First-principles data

Calculations on As5 B3 In5 Sb3 (R3m, rhombohedral) with PET-OMAD-S (machine-learned potential) yield a Hill shear modulus of 14.10 GPa, a Young's modulus (Voigt–Reuss–Hill average) of 38.96 GPa, an elastic modulus C11 of 58.51 GPa, an elastic modulus C12 of 41.96 GPa, an elastic modulus C13 of 51.54 GPa and an elastic modulus C33 of 130.2 GPa. Calculations on KFeF6 (R-3) with DFT (r2SCAN) yield a Hill shear modulus of 12.69 GPa, a Young's modulus (Voigt–Reuss–Hill average) of 32.15 GPa, an elastic modulus C11 of 44.35 GPa, an elastic modulus C12 of 14.06 GPa, an elastic modulus C13 of 9.53 GPa and an elastic modulus C33 of 51.86 GPa. Calculations on As4 Se5 (P21/m, monoclinic) with PET-OMat-S+D3(BJ) (machine-learned potential) yield a Hill shear modulus of 8.98 GPa, a Young's modulus (Voigt–Reuss–Hill average) of 22.47 GPa and a ν (Hill average) of 0.251. With PET-OMat-S (machine-learned potential), we obtain for Al4 Co1 Hf2 (Cm, monoclinic) a Hill shear modulus of 41.08 GPa, a Young's modulus (Voigt–Reuss–Hill average) of 108.8 GPa, a ν (Hill average) of 0.324, a speed of sound (longitudinal, polycrystalline) of 4.609 km s⁻¹, a speed of sound (shear waves, polycrystal) of 2.352 km s⁻¹ and a θD from elastic constants of 306.7 K. With SevenNet-l3i5+D3(BJ) (machine-learned potential), we obtain for C24Cl16N2 (P21/c) a Hill shear modulus of 2.75 GPa, a Young's modulus (Voigt–Reuss–Hill average) of 7.50 GPa and a ν (Hill average) of 0.364. Calculations on In1 Pd9 Sn2 (P4/mmm, tetragonal) with SevenNet-0 (machine-learned potential) yield a Hill shear modulus of 37.99 GPa, a Young's modulus (Voigt–Reuss–Hill average) of 104.9 GPa, an elastic modulus C11 of 180.5 GPa, an elastic modulus C12 of 129.4 GPa, an elastic modulus C13 of 129.4 GPa and an elastic modulus C33 of 180.1 GPa. Calculations on Co1 Ni5 Pt2 (I4/mmm, tetragonal) with PET-OMat-S (machine-learned potential) yield a Hill shear modulus of 89.07 GPa, a Young's modulus (Voigt–Reuss–Hill average) of 233.9 GPa, an elastic modulus C11 of 305.8 GPa, an elastic modulus C12 of 165.6 GPa, an elastic modulus C13 of 171.9 GPa and an elastic modulus C33 of 252.8 GPa. With MACE-MPA-0 (machine-learned potential), we obtain for B6 Ti1 V1 (Cm, monoclinic) a Hill shear modulus of 198.9 GPa, a Young's modulus (Voigt–Reuss–Hill average) of 480.7 GPa, a ν (Hill average) of 0.208, a speed of sound (longitudinal, polycrystalline) of 11.40 km s⁻¹, a speed of sound (shear waves, polycrystal) of 6.922 km s⁻¹ and a θD from elastic constants of 1130 K. With vdW-DF-cx, we obtain for PoPBr (P3m1) a Hill shear modulus of 25.74 GPa, a Young's modulus (Voigt–Reuss–Hill average) of 65.59 GPa, an elastic modulus C11 of 92.90 GPa, an elastic modulus C12 of 26.45 GPa, an elastic modulus C13 of 35.08 GPa and an elastic modulus C33 of 61.70 GPa. With SevenNet-0 (machine-learned potential), we obtain for Co1 La1 Pd1 Sb2 (P4/nmm, tetragonal) a Hill shear modulus of 24.97 GPa, a Young's modulus (Voigt–Reuss–Hill average) of 69.41 GPa, an elastic modulus C11 of 144.6 GPa, an elastic modulus C12 of 70.33 GPa, an elastic modulus C13 of 95.65 GPa and an elastic modulus C33 of 136.5 GPa. Calculations on Ba1 H1 Li1 O1 (P4/nmm, tetragonal) with MACE-MPA-0 (machine-learned potential) yield a Hill shear modulus of 26.31 GPa, a Young's modulus (Voigt–Reuss–Hill average) of 67.46 GPa, an elastic modulus C11 of 82.26 GPa, an elastic modulus C12 of 48.34 GPa, an elastic modulus C13 of 21.72 GPa and an elastic modulus C33 of 115.9 GPa. With MACE-MPA-0 (machine-learned potential), we obtain for Ag2 Se3 Zr1 (Cmc21, orthorhombic) a Hill shear modulus of 7.20 GPa, a Young's modulus (Voigt–Reuss–Hill average) of 19.22 GPa, a ν (Hill average) of 0.334, a speed of sound (longitudinal, polycrystalline) of 2.312 km s⁻¹, a speed of sound (shear waves, polycrystal) of 1.154 km s⁻¹ and a θD from elastic constants of 127.2 K. Calculations on Ag5 Ta1 (P-62m, hexagonal) with EAM (force field) yield a Hill shear modulus of 20.88 GPa, a Young's modulus (Voigt–Reuss–Hill average) of 58.53 GPa, an elastic modulus C11 of 131.1 GPa, an elastic modulus C12 of 106.1 GPa, an elastic modulus C13 of 58.39 GPa and an elastic modulus C33 of 186.4 GPa. Calculations on Ir3 Si2 (P-3m1, trigonal) with MACE-MPA-0 (machine-learned potential) yield a Hill shear modulus of 99.05 GPa, a Young's modulus (Voigt–Reuss–Hill average) of 263.4 GPa, an elastic modulus C11 of 408.4 GPa, an elastic modulus C12 of 201.0 GPa, an elastic modulus C13 of 206.1 GPa and an elastic modulus C33 of 301.6 GPa. With SevenNet-0 (machine-learned potential), we obtain for Ca1 Gd3 Se4 (Cmmm, orthorhombic) (remark: not the ground state) a Hill shear modulus of 22.07 GPa, a Young's modulus (Voigt–Reuss–Hill average) of 59.71 GPa, a ν (Hill average) of 0.353, a speed of sound (longitudinal, polycrystalline) of 3.772 km s⁻¹, a speed of sound (shear waves, polycrystal) of 1.800 km s⁻¹ and a θD from elastic constants of 205.5 K. Calculations on Ag1 Bi1 Ca1 (P-6m2, hexagonal) with PET-OMat-S (machine-learned potential) yield a Hill shear modulus of 18.03 GPa, a Young's modulus (Voigt–Reuss–Hill average) of 46.77 GPa, an elastic modulus C11 of 84.88 GPa, an elastic modulus C12 of 44.56 GPa, an elastic modulus C13 of 21.10 GPa and an elastic modulus C33 of 40.09 GPa. With PET-MAD-S 1.6 (machine-learned potential), we obtain for S4 Sn1 Sr3 (Pm-3m, cubic) a Hill shear modulus of 32.63 GPa, a Young's modulus (Voigt–Reuss–Hill average) of 81.28 GPa, an elastic modulus C11 of 120.9 GPa, an elastic modulus C12 of 19.34 GPa, an elastic modulus C44 of 24.09 GPa and a ν (Hill average) of 0.245. Calculations on Cd1 H4 K2 (I4/mmm, tetragonal) (at the lattice parameters of K2MgH4) with SevenNet-0 (machine-learned potential) yield a Hill shear modulus of 16.04 GPa, a Young's modulus (Voigt–Reuss–Hill average) of 40.65 GPa, an elastic modulus C11 of 47.50 GPa, an elastic modulus C12 of 15.48 GPa, an elastic modulus C13 of 23.66 GPa and an elastic modulus C33 of 41.06 GPa. Calculations on Sn2Si7C (R3m) with PET-OMat-S (machine-learned potential) yield a Hill shear modulus of 48.86 GPa, a Young's modulus (Voigt–Reuss–Hill average) of 121.6 GPa, an elastic modulus C11 of 145.8 GPa, an elastic modulus C12 of 44.08 GPa, an elastic modulus C13 of 39.75 GPa and an elastic modulus C33 of 175.2 GPa. Calculations on Hf3 S2 Se6 Zr1 (P3m1, trigonal) with MACE-MPA-0+D3(BJ) (machine-learned potential) yield a Hill shear modulus of 24.03 GPa, a Young's modulus (Voigt–Reuss–Hill average) of 58.21 GPa, an elastic modulus C11 of 121.0 GPa, an elastic modulus C12 of 18.77 GPa, an elastic modulus C13 of 7.15 GPa and an elastic modulus C33 of 39.71 GPa. With SevenNet-0 (machine-learned potential), we obtain for Zr3TaCr8 (R3m) a Hill shear modulus of 24.50 GPa, a Young's modulus (Voigt–Reuss–Hill average) of 70.55 GPa, an elastic modulus C11 of 226.6 GPa, an elastic modulus C12 of 179.6 GPa, an elastic modulus C13 of 178.3 GPa and an elastic modulus C33 of 231.1 GPa. Calculations on Au2 Cs4 P1 Sb1 (Amm2, orthorhombic) with PET-OMat-S (machine-learned potential) yield a Hill shear modulus of 3.71 GPa, a Young's modulus (Voigt–Reuss–Hill average) of 10.17 GPa, a ν (Hill average) of 0.371, a speed of sound (longitudinal, polycrystalline) of 1.813 km s⁻¹, a speed of sound (shear waves, polycrystal) of 0.821 km s⁻¹ and a θD from elastic constants of 80.13 K. Calculations on Ag2 Mn1 O6 Se1 (R3, rhombohedral) with SevenNet-0+D3(BJ) (machine-learned potential) yield a Hill shear modulus of 22.25 GPa, a Young's modulus (Voigt–Reuss–Hill average) of 62.07 GPa, an elastic modulus C11 of 180.4 GPa, an elastic modulus C12 of 92.79 GPa, an elastic modulus C13 of 59.30 GPa and an elastic modulus C33 of 126.0 GPa. With SevenNet-l3i5 (machine-learned potential), we obtain for Cu1 Ni3 Pt4 (P4/mmm, tetragonal) a Hill shear modulus of 81.79 GPa, a Young's modulus (Voigt–Reuss–Hill average) of 216.1 GPa, an elastic modulus C11 of 341.5 GPa, an elastic modulus C12 of 106.9 GPa, an elastic modulus C13 of 165.4 GPa and an elastic modulus C33 of 254.9 GPa. With SevenNet-l3i5 (machine-learned potential), we obtain for FePtF6 (R-3) a Hill shear modulus of 15.65 GPa, a Young's modulus (Voigt–Reuss–Hill average) of 37.77 GPa, an elastic modulus C11 of 39.07 GPa, an elastic modulus C12 of 3.36 GPa, an elastic modulus C13 of 18.52 GPa and an elastic modulus C33 of 39.90 GPa. With EAM (force field), we obtain for Ni3Al (I4/mmm) a Hill shear modulus of 80.32 GPa, a Young's modulus (Voigt–Reuss–Hill average) of 212.6 GPa, an energy difference ΔE with respect to the Pm-3m phase of 6.46 meV atom⁻¹, a ν (Hill average) of 0.323, a speed of sound (longitudinal, polycrystalline) of 6.299 km s⁻¹ and a speed of sound (shear waves, polycrystal) of 3.220 km s⁻¹. Experiment gives Ni3Al (L1_2, Pm-3m) a shear modulus of 77.8 GPa and a Poisson's ratio of 0.3. Experiment gives Ni3Al (Pm-3m) a Young's modulus of 200 GPa. With PET-OMat-S (machine-learned potential), we obtain for AlB2-type vanadium diboride (P6/mmm, hexagonal) a Hill shear modulus of 232.6 GPa, a Young's modulus (Voigt–Reuss–Hill average) of 544.4 GPa, an elastic modulus C11 of 659.2 GPa, an elastic modulus C12 of 117.4 GPa, an elastic modulus C13 of 117.2 GPa and an elastic modulus C33 of 478.9 GPa. When VB2 (P6/mmm) is measured, the Young's modulus is 510 GPa. With DFT (r2SCAN), we obtain for ordered Ba0.25Ca0.75O (Pm-3m, cubic) (at the lattice parameters of SrCa3O4) a Hill shear modulus of 69.82 GPa, a Young's modulus (Voigt–Reuss–Hill average) of 179.9 GPa, an elastic modulus C12 of 73.99 GPa, an elastic modulus C44 of 54.23 GPa and a speed of sound (shear waves, polycrystal) of 3.939 km s⁻¹. With PET-OMat-S (machine-learned potential), we obtain for Cu1 Nb8 (I4/mmm, tetragonal) a Hill shear modulus of 37.35 GPa, a Young's modulus (Voigt–Reuss–Hill average) of 104.4 GPa, an elastic modulus C11 of 227.8 GPa, an elastic modulus C12 of 144.6 GPa, an elastic modulus C13 of 136.4 GPa and an elastic modulus C33 of 237.2 GPa. Calculations on Li2 N2 Th1 (P-3m1, trigonal) with PET-OMat-S (machine-learned potential) yield a Hill shear modulus of 63.41 GPa, a Young's modulus (Voigt–Reuss–Hill average) of 159.8 GPa, an elastic modulus C11 of 224.6 GPa, an elastic modulus C12 of 67.19 GPa, an elastic modulus C13 of 59.32 GPa and an elastic modulus C33 of 183.9 GPa. Calculations on Cr1 Nb1 W1 (P-4m2, tetragonal) with PET-OMat-S (machine-learned potential) yield a Hill shear modulus of 66.39 GPa, a Young's modulus (Voigt–Reuss–Hill average) of 181.4 GPa, an elastic modulus C11 of 325.8 GPa, an elastic modulus C12 of 170.5 GPa, an elastic modulus C13 of 184.8 GPa and an elastic modulus C33 of 302.4 GPa. Calculations on Fe1 Ni3 S4 (P-43m, cubic) with MACE-MPA-0 (machine-learned potential) yield a Hill shear modulus of 22.87 GPa, a Young's modulus (Voigt–Reuss–Hill average) of 60.69 GPa, an elastic modulus C11 of 109.3 GPa, an elastic modulus C12 of 32.96 GPa, an elastic modulus C44 of 16.01 GPa and a ν (Hill average) of 0.327.